First-principles data

HSE run on oxygen-vacancy–nitrogen complex near the interface of an amorphous HfO2 film on amorphous InGa3Zn2O8, 0.2 Å deep in a-HfO2, measured from interface 1 (remark: one site in one model) finished: length of the N atom's shortest bond, to O (charge state +4) = 1.293 Å, intrinsic atomic orbital (IAO) charge of the N atom (charge state +4) = 0.09 e, largest Hirshfeld spin of one atom, on N (charge state +4) = 0.46 μB